compound & case & functional & remark & harmonic wave number of the lowest-energy mode in the band [cm-1] & harmonic frequency ω of the band's highest-frequency mode [cm-1] \\
\hline
hydroxylated (101) face of α-cristobalite SiO$_2$ with 4.9 OH nm⁻² present as single silanols & band of the Si-O stretch of OH bonded to Si (mixed with the bend of OH bonded to Si; motion of the slab's own bonds; 5 modes per cell) at the reacting site before the step O-H* + SiH3(NiPr2) → O-SiH3* + HNiPr2, cell area 1.6 nm² & r²SCAN+rVV10 & such values missed their lab check in r2SCAN+rVV10 & 891 & 957 \\
otherwise H-covered Si(110) & band of the Ge-H stretch of GeH2 bonded to Ge and Si (2 modes per cell) at the reacting site after the step Ge2H6(g) → Ge2H5* + H* (at two bonded surface atoms (bare Si and bare Si)), 1.3 nm² cell & r²SCAN+rVV10 & the product may have lower forms & 2102 & 2134 \\